Simulation summary

DFT (r2SCAN) run on Co2HfAl in Fm-3m finished: imaginary part of the interband dielectric function at 0.5 eV = 12, imaginary part of the interband dielectric function at 0.75 eV = 12, imaginary part of the interband dielectric function at 1 eV = 10, imaginary part of the interband dielectric function at 1.25 eV = 10, imaginary part of the interband dielectric function at 1.5 eV = 14, imaginary part of the interband dielectric function at 2 eV = 17
DFT (r2SCAN) run on LaCF in C2/m finished: imaginary part of the interband dielectric function at 3 eV = 3.1, imaginary part of the interband dielectric function at 5 eV = 2.5
r2SCAN+rVV10 run on La3AsS2 in Immm finished: imaginary part of the interband dielectric function at 0.5 eV = 5.2, imaginary part of the interband dielectric function at 0.75 eV = 1.4, imaginary part of the interband dielectric function at 1 eV = 0.81, imaginary part of the interband dielectric function at 1.25 eV = 0.71, imaginary part of the interband dielectric function at 1.5 eV = 0.63, imaginary part of the interband dielectric function at 2 eV = 1.2
DFT (r2SCAN) run on PdPtCuAu in P4mm finished: imaginary part of the interband dielectric function at 3 eV = 11, imaginary part of the interband dielectric function at 5 eV = 5.1
DFT (r2SCAN) run on ZrVFe in Imma finished: imaginary part of the interband dielectric function at 3 eV = 19, imaginary part of the interband dielectric function at 5 eV = 10
DFT (r2SCAN) run on AuAs3 in Pmm2 finished: imaginary part of the interband dielectric function at 3 eV = 17, imaginary part of the interband dielectric function at 5 eV = 5.4
DFT (r2SCAN) run on Ca3Zn8Al3 in Immm finished: imaginary part of the interband dielectric function at 3 eV = 11, imaginary part of the interband dielectric function at 5 eV = 4.8
DFT (r2SCAN) run on Ni4Pd in Immm finished: imaginary part of the interband dielectric function at 3 eV = 9.8, imaginary part of the interband dielectric function at 5 eV = 4.6